At the PET-OMAD-S (machine-learned potential) level, Li2SbSe3TeY (Pm) shows a ΔE_f of -1.09 eV per atom.
According to DFT (LDA), C4TaV3 (Pm-3m) has a ΔE_f of -0.51 eV per atom.
According to DFT-r2SCAN, GaAl3N3P (Cm) has a ΔE_f of -0.90 eV per atom.
At the rSCAN level, As4Ga4HgSe (R3m) (remark: doubtful: it includes the strain energy of another functional's geometry) shows a ΔE_f of -0.41 eV per atom.
According to DFT-r2SCAN, ordered Ba0.5Ca0.5NiSi (P4mm) has a ΔE_f of -0.53 eV per atom.
At the DFT-PBEsol level, In3Pd2TiZr2 (Amm2) shows a ΔE_f of -0.50 eV per atom.
At the DFT-HSE06 level, B2PSeTi4 (P-6m2) (remark: doubtful: it includes the strain energy of another functional's geometry) shows a ΔE_f of -0.99 eV per atom.
According to DFT-PBEsol, N3TaTi2 (Immm) has a ΔE_f of -1.67 eV per atom.